We ran r2SCAN on YAlSi (I41md) and found that its average DOS within approximately ±0.2 eV of the Fermi level is 0.114 states/eV per atom.